formula; symmetry; theory; B_0 [GPa]
intermetallic YPt2In7; No. 139; DFT-r2SCAN; 80
C14H24CuN2O10S4; No. 2; r2SCAN+rVV10; 17
Na2Fe3(PO4)3; C2/c; r2SCAN+U; 117
nickel iron tantalum oxide NiFeTa4O12; No. 65; r2SCAN+U; 208
intermetallic Sr3AgAu3; No. 12; DFT-r2SCAN; 46
ThOs2B2; Fddd; DFT-r2SCAN; 223
intermetallic RhAu7; No. 225; DFT-r2SCAN; 163
Ba3Sn2Sb2; C2/m; r2SCAN+rVV10; 35
intermetallic Ba5Mg4Zn4; No. 87; DFT-r2SCAN; 23
strontium copper germanide Sr3Cu2Ge4; No. 12; DFT-r2SCAN; 58
intermetallic Zr8VSn2; No. 71; DFT-r2SCAN; 98
chromium niobium selenide CrNbSe4; No. 10; r2SCAN+rVV10; 34
hafnium zirconium iridium nitride Hf2ZrIrN; No. 63; DFT-r2SCAN; 194
rubidium mercury selenide Rb2HgSe2; No. 72; r2SCAN+rVV10; 22
Zr4ZnGa3; Pmm2; DFT-r2SCAN; 120
yttrium sulfide YS2; No. 12; DFT-r2SCAN; 76
calcium platinum oxide Ca2PtO4; No. 65; DFT-r2SCAN; 106
La10Si3Sb3; P-62m; DFT-r2SCAN; 52
intermetallic Zr3RhPd2Al3; No. 189; DFT-r2SCAN; 150
intermetallic Sr4CuAu3; No. 25; DFT-r2SCAN; 39
scandium magnesium indium nitride Sc2MgInN; No. 123; DFT-r2SCAN; 103
intermetallic Sr5MgIn4; No. 123; DFT-r2SCAN; 28
HfNi2Si3; I4/mmm; DFT-r2SCAN; 178
potassium cadmium phosphide KCd4P3; No. 166; DFT-r2SCAN; 44